First-principles data

B3LYP-D4/C-PCM with no outer waters run on [Ba(C4H5O6)(H2O)8]+ (solvent: water), tricapped trigonal prismatic, singlet, ligand bound by 1 carboxyl O, protonated at alcohol O ×2 and carboxyl O; ligand, in any protonation state: L-tartrate finished: bond length from Ba to the ligand's carboxyl O = 2.819 Å, shortest bond length from Ba to water = 2.831 Å, longest bond length from Ba to water = 2.983 Å